Calculated properties

At the DFT-LDA level, RbGaPH in P3m1, no. 156 shows an orientationally averaged effective hole mass (harmonic average) of 0.464 mₑ.

At the HISS level, ordered Al₁.₅Ga₀.₅SiO₅ in Pnn2, no. 34 shows a theoretical band gap of 7.54 eV.

According to DFT (PBEsol), YNi3Ag2 in P6/mmm has a DOS within ~0.2 eV of EF of 0.742 states/eV per atom, a VRH shear modulus G of 60.60 GPa, an isotropic Young's modulus in the Voigt–Reuss–Hill (VRH) scheme of 158.7 GPa, an elastic modulus C11 of 220.1 GPa, an elastic modulus C12 of 99.62 GPa and an elastic modulus C13 of 85.67 GPa.

At the r2SCAN+SOC level, Y₅LiS₈ in I-4, no. 82 shows an E_form of -2.32 eV/atom.

At the HSEsol level, MnZnSe2 in P-4m2 (remark: not the ground state) shows a theoretical band gap of 1.68 eV.

According to HSE06 hybrid DFT, ordered CdS₀.₂₅Se₀.₅Te₀.₂₅ in P-4m2, no. 115 (at 4 GPa) has a theoretical minimum direct band gap of 1.520 eV.

According to rSCAN, VAu in P4/nmm, no. 129 has a magnetic moment of 0.49 Bohr magnetons per atom.

At the HSE06 hybrid DFT level, ordered Al₀.₅In₀.₅Sc in Cmcm, no. 63 shows an E_form of -0.46 eV/atom.

At the r2SCAN meta-GGA level, Na₃WO₃F₃ in R3, no. 146 (+2.4% [0001] uniaxial strain, lateral dimensions fixed) (remark: without LO-TO splitting) shows a highest Γ-point phonon frequency of 930 1/cm.

At the r2SCAN+D4 level, Sr₆Ca₂N₄Se in R3m, no. 160 (biaxial ε∥ = +0.8%, (0001) plane) shows a theoretical band gap of 0.51 eV.

At the HISS level, MoCd₄ in Im-3m, no. 229 (using the MoIn₄ cell parameters) (remark: doubtful) shows a frequency of the lowest Γ-point optical mode (negative values denote imaginary frequencies) of -27.25 1/cm.

According to OFR2, CaLuS₂ in R-3m, no. 166 has an average volume per atom of 20.3 Å³/atom.

At the DFT (PBEsol) level, HfRuCoGa in F-43m, no. 216 shows an average volume per atom of 14.1 Å³/atom.

At the r2SCAN meta-GGA level, K₂PtS₂ in Cmc2₁, no. 36 shows an E_form of -1.12 eV/atom.

According to HSE06 hybrid DFT, Ba₂SrCu₃O₆ in C2/m, no. 12 (biaxial ε∥ = +1.6%, (100) plane) has a theoretical band gap of 0.00 eV.

According to PET-MAD-S 1.6 (machine-learned potential), Cs4Na4PoTe3 in I4mm has an average volume per atom of 40.6 Å³/atom.

At the HSE06 hybrid DFT level, Sr₂CoCu in R3m, no. 160 (remark: doubtful) shows an average volume per atom of 32.7 Å³/atom.

At the r2SCAN meta-GGA level, CuHg2AlS4 in I-4 shows an E_form of -0.59 eV/atom.

At the DFT (PBEsol) level, Sc₂HfCu in P4/mmm, no. 123 shows a product of resistivity and electron mean free path, averaged over directions of 11.96 10⁻¹⁶ Ω m², a basal-plane ρλ of 10.34 10⁻¹⁶ Ω m², a ρ × λ parallel to the c axis of 17.44 10⁻¹⁶ Ω m², a ν_VRH of 0.283, an isotropic aggregate VP of 4.513 km s⁻¹ and a transverse sound velocity vt of the polycrystalline aggregate of 2.481 km s⁻¹.

At the optB88-vdW level, GeSc₂S₄ in R3m, no. 160 shows an E_form of -1.65 eV/atom.

At the DFT (PBEsol) level, Cr₃CoSn₂ in P4mm, no. 99 shows a length of lattice vector a of 3.121 Å, a c of 8.787 Å, a theoretical density of 8.775 g/cm3, a mean nearest-neighbour (NN) spacing of 2.577 Å and an average nearest-neighbor distance around Co (CN = 4) of 2.562 Å.

At the DFT (PBEsol) level, ordered Mg₀.₂Cd₀.₂Zn₀.₆O in Imm2, no. 44 shows an orientationally averaged effective hole mass (harmonic average) of 0.497 mₑ.

At the r2SCAN meta-GGA level, B4P3Sb in Amm2 (-0.75% uniaxial strain along [100]) shows a length of lattice vector a of 3.306 Å, a b lattice parameter of 6.685 Å, a c of 9.486 Å, a theoretical density of 4.086 g/cm3, a mean nearest-neighbour (NN) spacing of 1.989 Å and a shortest B–X distance (X in the first shell) of 1.923 Å.

According to rMS-RPBEl, La₂AuZnAg₂ in Cm, no. 8 (remark: doubtful: it includes the strain energy of another functional's geometry) has a formation energy referenced to the Pmm2 phases of La₂AuAg₃ and La₂AuZn₃ of -12.61 meV/atom.

According to r2SCAN meta-GGA, GaPO4 in I-4 has an E_form of -2.35 eV/atom. As measured, GaPO4 (trigonal, P3121) has a formation enthalpy of -1413 kJ/mol.

At the HSE06 hybrid DFT level, BaGa₂PbO₆ in R-3, no. 148 shows a frequency of the lowest Γ-point optical mode (negative values denote imaginary frequencies) of 69.80 1/cm.

According to r2SCAN+D3(BJ), ordered Hf₀.₅Ti₀.₅S₀.₂₅Se₁.₇₅ in P3m1, no. 156 (biaxial ε∥ = +2%, (0001) plane) has an E(ε) − E(0) of 8.011 meV/atom and a mean in-plane stress σ∥ (positive = tensile) of 2.728 GPa.

According to PET-OMat-S (machine-learned potential), ZnSnP₂ (zinc tin phosphide) in P-4m2, no. 115 (at 4 GPa) has an average volume per atom of 22.0 Å³/atom.

According to DFT (PBEsol), La₂LuY₃Bi₆ in C2/m, no. 12 has an isotropic aggregate VP of 3.372 km s⁻¹, a transverse sound velocity vt of the polycrystalline aggregate of 1.890 km s⁻¹ and a θD from the mean sound velocity of 197.8 K.

According to DFT (PBEsol), Be2Cd3Se5 in R3m (remark: without LO-TO splitting) has a highest Γ-point phonon frequency of 543 1/cm.

At the HSE06 hybrid DFT level, Zn₃CoN in P4/mmm, no. 123 shows a magnetic moment of 0.21 Bohr magnetons per atom.

According to WC, Y₂AgHgGa₄Al₂ in C222, no. 21 (remark: doubtful: it includes the strain energy of another functional's geometry) has a formation energy referenced to the I-4m2 phases of YAgGa₂Al and YHgGa₂Al of -8.703 meV/atom.